We ran DFT-r2SCAN on tetragonal Er$_{2}$Mg$_{2}$Ru (I4/mmm) and found that its ΔH$_{f}$ is -0.32 eV per atom.